DFT results

rutile HfO₂ (P4₂/mnm, tetragonal), [100] axis strained by +3.6%, remaining dimensions unchanged by HSEsol -> calculated Eg^dir 5.384 eV [measured: unstrained HfO2 (phase not stated): smallest direct gap 5.9 eV]
rhombohedral Co₃Mn₂S₂ (cobalt manganese sulfide) (R3̄m, rhombohedral), ε_biax = -3% in the (0001) plane by DFT (PBE) -> net spin moment 1.02 Bohr magnetons per atom
NiFe (Pm-3m), at 2.5 GPa by DFT (PBE) (remark: without LO-TO splitting) -> highest phonon wavenumber at q = 0 (without LO–TO splitting) 215 cm⁻¹
Ga2AlBAs4 (Pm), +1.5% uniaxial strain along [100] by DFT (PBE) -> hole effective mass (harmonic mean over directions) 0.114 m₀, E_strained − E_unstrained 1.442 meV per atom, uniaxial stress (tension positive) 1.513 GPa
Sb₄S₃SeTe₂, isolated sheet, ε = +4% along the shortest lattice translation, zero transverse strain by PW91 (remark: doubtful) -> electron affinity χ 4.87 eV
orthorhombic Hf₂SnGeO₈ (Cmm2, orthorhombic) by WC -> V/N 11.8 Å^3/atom
orthorhombic HfPtSi₂ (hafnium platinum silicide) (Pmc2₁, orthorhombic), ε_biax = -2.4% in the (010) plane by DFT (LDA) (remark: doubtful: it relaxed to a cell whose proportions differ from the given one's by over 8%) -> D(E) averaged from about 0.2 eV below to about 0.2 eV above EF 0.446 states/eV per atom, E_strained − E_unstrained 11.52 meV per atom, mean in-plane stress σ∥ (positive = tensile) -5.251 GPa
orthorhombic BaSnSTe (Pmm2, orthorhombic) by DFT (PBEsol) -> V/N 33.1 Å^3/atom
tetragonal BaYAs (barium yttrium arsenide) (I4/mmm, tetragonal) by DFT (PBE) -> D(E) averaged from about 0.2 eV below to about 0.2 eV above EF 1.061 states/eV per atom
monoclinic ZrNbTi₂Ge₂Si₆ (C2, monoclinic) by DFT (r2SCAN) -> V/N 15.2 Å^3/atom
orthorhombic SrTiO₃ (strontium titanium oxide) (Imma, orthorhombic) by DFT (PBEsol) -> theoretical density 5.162 g/cc, mean nearest-neighbour distance 2.080 angstrom, a-axis lattice constant 5.504 angstrom, lattice parameter b 7.775 angstrom, unit cell dimension c 5.518 angstrom, ⟨d⟩ from the Ti site to its 6 NNs 1.952 angstrom [measured: SrTiO3 (Pm-3m): density 5.13 g/cm³ (synthetic)]
monoclinic HfTi₃O₈ (hafnium titanium oxide) (Cm, monoclinic) by hybrid DFT (HSE06) -> calculated energy band gap 3.45 eV